Calculated properties

[hybrid DFT (HSE06)] trigonal Mo3N6TiZr2 [P312]: formation energy = -0.93 eV atom⁻¹
[SCAN] tetragonal CdCs2GeS4 [I-4]: formation energy = -1.01 eV atom⁻¹
[r2SCAN+D3(BJ)] trigonal S3Se3Sn2Ti [P3m1]: formation energy = -0.79 eV atom⁻¹
[hybrid DFT (HSE06)] CuYTe2 [R3m]: formation energy = -0.87 eV atom⁻¹
[DFT (LDA)] hexagonal Cu3In [P6_3/mmc] (remark: doubtful: it includes the strain energy of another functional's geometry): formation energy = -0.01 eV atom⁻¹
[SevenNet-l3i5 (machine-learned potential)] tetragonal Cl5K2P [I4mm]: formation energy = -1.30 eV atom⁻¹
[DFT (r2SCAN)] tetragonal NbS4Y [I4_1/a]: formation energy = -1.50 eV atom⁻¹
[DFT (r2SCAN)] orthorhombic AuCuZr2 [Cmmm]: formation energy = -0.29 eV atom⁻¹